Simulation summary

UMg2Ag3Se6 in C2/m by r2SCAN meta-GGA => electron effective mass m* 2.50 m_e
Bi2GeO5 in Cm by r2SCAN meta-GGA => electron effective mass m* 0.54 m_e
NpY3K3Se8 in R-3m by r²SCAN+rVV10 => electron effective mass m* 4.20 m_e
MoFeLiO4Cl in P21/m by r²SCAN+U => electron effective mass m* 3.70 m_e
Sn2PtOsNb2 in I-42d by r2SCAN meta-GGA => electron effective mass m* 0.30 m_e
MoSrON2 in P21/c by r2SCAN meta-GGA => electron effective mass m* 0.90 m_e
AmCs2Cl6 in I4/mmm by r²SCAN+rVV10 => electron effective mass m* 5.40 m_e
BiMnSbO6 in P-31c by r²SCAN+U => electron effective mass m* 1.40 m_e
TlNa2CsCl6 in R3 by r²SCAN+rVV10 => electron effective mass m* 1.50 m_e
Ta2Fe2O7 in C2/m by r²SCAN+U => electron effective mass m* 2.30 m_e
Na2CaRuO4 in Imma by r2SCAN meta-GGA => electron effective mass m* 5.60 m_e
VSrSi2O6 in C2/c by r²SCAN+U => electron effective mass m* 0.45 m_e
caesium magnesium phosphate in Pnma by r2SCAN meta-GGA => electron effective mass m* 0.47 m_e
Ge4Sb2Te7 in R-3m by r²SCAN+rVV10 => electron effective mass m* 0.21 m_e
CuCaRb2Cl5 in Cmc21 by r²SCAN+rVV10 => electron effective mass m* 0.44 m_e
TaMnMg2O6 in P1 by r²SCAN+U => electron effective mass m* 1.40 m_e